interstitial C near the interface of Al2O3 on 4H-SiC(0001), 2.8 Å into the amorphous Al2O3 from interface 1, the Si face, (0001), of 4H-SiC against Al2O3, bonded to 1 Al + 2 O at charge +2, bonded to 2 Al + 1 H + 1 O at charge -2
functional: HSE06
remark: one site in one model; its rebonding leaves an atom further out short of a bond; the defect moves or rebonds away from this site; this method missed its lab check
Fermi contact coupling of 29Si at the atom carrying the most spin, charge state -1: -516.1 MHz

an O vacancy with added H near the interface of SiO2 on Si0.75Ge0.25(001) strained to Si, 0.4 Å into the amorphous SiO2 from interface 1
functional: HSE06
remark: one site in one model; its depth differs with its charge; this method missed its lab check
Fermi contact coupling of 29Si at the atom carrying the most spin, charge state 0: -502.4 MHz

a Si vacancy with added 2 H near the interface of HfO2 on Si(001), 3.1 Å into the Si from interface 1, the upper (001) face of Si against HfO2
functional: HSE06
remark: one site in one model; this method missed its lab check
Fermi contact coupling of 29Si at the atom carrying the most spin, charge state +1: -95.1 MHz